First-principles data

1. Ag5Zn2Ga4(100) slab in C2/m, slab thickness = 9.2 Å: GGA-PBEsol density of states within about 0.2 eV of the Fermi energy 0.393 states/eV per atom
2. Sn5Si3C4Ge4 in Cm: MS2 density of states within about 0.4 eV of the Fermi energy 0.070 states/eV per atom
3. VTiTaO6 in P42nm, neutral antisite titanium on the vanadium sublattice, periodic cell with 36 atoms: r2SCAN meta-GGA mean radial shift ⟨Δr⟩ of the defect's first neighbours (negative if inward) -0.042 Å, greatest distance moved by any host atom 0.085 Å
4. Mo3Te2Se4 in Cm: rev-vdW-DF2 mh* (harmonic average over directions) 1.146 m_0
5. pilsenite (Bi4Te3), lead incorporated on the bismuth sublattice (6-fold site), 1 out of 16: HSE06 hybrid DFT substitutional energy -0.38 eV
6. LaCuIn2(100) slab in Cmcm, slab thickness = 9.0 Å: HISS (remark: doubtful: it includes the strain energy of another functional's geometry) surface energy per unit area 1.08 J/m^2
7. AlGaN2(11-20) slab in P3m1, slab thickness = 4.7 Å: GGA-PBEsol surface energy per unit area 2.22 J/m^2
8. LiInF3, (001) film, about 13 Å thick (on the ordered crystal's own axes), with Al for the outermost In: HSE06 hybrid DFT theoretical bandgap energy 0.00 eV
9. ZrV6MnFe in Cm: r2SCAN meta-GGA mass density 6.984 g/cm^3, avg. NN distance rNN 2.497 Å, lattice parameter along the a axis 9.635 Å, cell length b 2.952 Å, lattice parameter c 9.083 Å, interaxial angle β in the conventional cell 110.9 °
10. Zr2Ag2In3Sn in Fmmm: PET-OMat-S (machine-learned potential) isotropic aggregate VS 2.204 km/s, Debye temperature from elastic constants 264.5 K
11. Sr2NiCu in R3m: GGA-PBEsol (remark: without LO-TO splitting) maximum zone-center phonon frequency (no LO-TO splitting) 211 1/cm
12. Ga7AlN5As3 in Cm: HISS density of states within about 0.4 eV of the Fermi energy 0.045 states/eV per atom